{"compound": "LaNiIn (10-10) surface", "space_group": "P-62m", "system": "top layer La, then Ni", "method": "DFT-r2SCAN", "surface energy [J/m²]": 1.15}
{"compound": "SrZn5 (101) surface", "space_group": "Pnma", "system": "top layer Sr, then Zn", "method": "DFT-r2SCAN", "surface energy [J/m²]": 0.88}
{"compound": "Ti8C2N3 (221) surface", "space_group": "C2/m", "system": "top layer Ti8C2N3, then Ti8C2N3", "method": "DFT-r2SCAN", "surface energy [J/m²]": 1.93}
{"compound": "Ti2CS MAX phase (0001) surface", "system": "top layer half a plane of S, then Ti", "method": "DFT-r2SCAN", "surface energy [J/m²]": 1.72}
{"compound": "YIr3Ga2", "space_group": "P6/mmm", "system": "(11-21) surface, ending in half a plane of Ir over YIr2Ga2", "method": "DFT-r2SCAN", "surface energy [J/m²]": 1.66}
{"compound": "PtSe (102) surface", "space_group": "P4_2/mmc", "system": "top layer half a plane of Pt, then PtSe2", "method": "DFT-r2SCAN", "surface energy [J/m²]": 0.85}
{"compound": "Y5Mg24", "space_group": "I-43m", "system": "(100) surface, ending in 2 Mg over 2 Y", "method": "DFT-r2SCAN", "surface energy [J/m²]": 0.97}
{"compound": "Lu2CoAl3 (10-10) surface", "space_group": "P6_3/mmc", "system": "top layer Lu2Al, then 2 Al", "method": "DFT-r2SCAN", "surface energy [J/m²]": 1.48}
{"compound": "Ag2CuTaTe4 (110) surface", "space_group": "P-42m", "system": "top layer half a plane of Ag2Te2, then CuTaTe2", "method": "r2SCAN+rVV10", "surface energy [J/m²]": 0.56}
{"compound": "ScRhGa2 (010) surface", "space_group": "Cmcm", "system": "top layer Sc, then 2 Ga", "method": "DFT-r2SCAN", "surface energy [J/m²]": 1.27}
{"compound": "CaCuSn3 (131) surface", "space_group": "Cmmm", "system": "top layer CuSn3, then 2 Ca", "method": "DFT-r2SCAN", "surface energy [J/m²]": 0.57}
{"compound": "AlB2-type niobium diboride (10-11) surface", "space_group": "P6/mmm", "system": "top layer B, then Nb", "method": "DFT-r2SCAN", "surface energy [J/m²]": 1.81}
{"compound": "body-centered cubic vanadium metal (100) surface", "system": "top layer V, then V", "method": "DFT-r2SCAN", "surface energy [J/m²]": 2.60, "lab value": "V (bcc, Im-3m): mean surface energy = 2.5 J/m²"}
{"compound": "SrZnAsF (102) surface", "space_group": "P4/nmm", "system": "top layer ZnF, then As", "method": "DFT-r2SCAN", "surface energy [J/m²]": 0.55}
{"compound": "UCoGa5 (112) surface", "space_group": "P4/mmm", "system": "top layer 2 Ga, then UCoGa", "method": "DFT-r2SCAN", "surface energy [J/m²]": 1.42}
{"compound": "NiRu2Ga3 (010) surface", "space_group": "Cmmm", "system": "top layer Ga, then Ru", "method": "DFT-r2SCAN", "surface energy [J/m²]": 1.70}
{"compound": "C2H6CdO6 (cadmium formate dihydrate)", "space_group": "P2_1/c", "system": "(001) face, top layer HO, then half a plane of H, H and CO", "method": "r2SCAN+rVV10", "surface energy [J/m²]": 0.33}
{"compound": "SrCaCuGeSi2 (010) surface", "space_group": "Fmmm", "system": "top layer half a plane of SrCa, then CuGeSi2", "method": "DFT-r2SCAN", "surface energy [J/m²]": 1.18}
{"compound": "Mg9Si5", "space_group": "P63/m", "system": "(10-10) surface, ending in half a plane of Si over 3 Mg", "method": "DFT-r2SCAN", "surface energy [J/m²]": 1.10}
{"compound": "Na2CuP2O7 (001) surface", "space_group": "C2/c", "system": "top layer half a plane of CuO2, then O", "method": "DFT-r2SCAN", "surface energy [J/m²]": 0.61}
{"compound": "Sc5S6 (131) surface", "space_group": "C2/m", "system": "top layer Sc5S6, then Sc5S6", "method": "DFT-r2SCAN", "surface energy [J/m²]": 0.62}
{"compound": "YbPdGa (001) surface", "space_group": "Pnma", "system": "top layer Yb, then Pd", "method": "DFT-r2SCAN", "surface energy [J/m²]": 1.31}
{"compound": "NbRh (100) surface", "space_group": "P4/mmm", "system": "top layer half a plane of Rh, then Nb", "method": "DFT-r2SCAN", "surface energy [J/m²]": 2.58}
{"compound": "MgRh4 (121) surface", "space_group": "I4/m", "system": "top layer MgRh4, then MgRh4", "method": "DFT-r2SCAN", "surface energy [J/m²]": 1.84}